SrRhN (P42/mmc), element: N by PET-MAD, harmonic (on a structure that the potential relaxed and DFT didn't) -> lowest zone-center optical phonon frequency (MLIP, imaginary shown as negative) 79 cm-1, highest Γ-point phonon frequency without LO-TO splitting (machine-learning potential) 801 cm-1, lowest phonon frequency at cell-doubling wavevectors from a machine-learning potential (negative if imaginary) 41 cm-1, largest imaginary phonon frequency from a machine-learning potential (given as negative, 0 if none) 0 cm-1, upper limit of the phonon spectrum predicted by an ML potential 855 cm-1, mean phonon frequency ⟨ω⟩ (MLIP) 274 cm-1
TaNbN2I2 (Pmm2, orthorhombic) by PET-MAD, harmonic, on a structure that the potential relaxed and DFT didn't -> lowest zone-center optical phonon frequency (MLIP, imaginary shown as negative) 56 cm-1, highest Γ-point phonon frequency without LO-TO splitting (machine-learning potential) 607 cm-1, lowest phonon frequency at cell-doubling wavevectors from a machine-learning potential (negative if imaginary) 17 cm-1, largest imaginary phonon frequency from a machine-learning potential (given as negative, 0 if none) 0 cm-1, upper limit of the phonon spectrum predicted by an ML potential 648 cm-1, mean phonon frequency ⟨ω⟩ (MLIP) 253 cm-1
LaCuZn (P-6m2, hexagonal) by a learned potential, harmonic, on a structure that the potential relaxed and DFT didn't -> lowest zone-center optical phonon frequency (MLIP, imaginary shown as negative) 120 cm-1, highest Γ-point phonon frequency without LO-TO splitting (machine-learning potential) 171 cm-1, lowest phonon frequency at cell-doubling wavevectors from a machine-learning potential (negative if imaginary) -29 cm-1, largest imaginary phonon frequency from a machine-learning potential (given as negative, 0 if none) -29 cm-1, upper limit of the phonon spectrum predicted by an ML potential 187 cm-1
CuZnTlP4 (I-4m2), element: Tl by a learned potential, harmonic, on a structure that the potential relaxed and DFT didn't -> lowest zone-center optical phonon frequency (MLIP, imaginary shown as negative) 37 cm-1, highest Γ-point phonon frequency without LO-TO splitting (machine-learning potential) 499 cm-1, lowest phonon frequency at cell-doubling wavevectors from a machine-learning potential (negative if imaginary) 25 cm-1, largest imaginary phonon frequency from a machine-learning potential (given as negative, 0 if none) 0 cm-1, upper limit of the phonon spectrum predicted by an ML potential 499 cm-1, mean phonon frequency ⟨ω⟩ (MLIP) 210 cm-1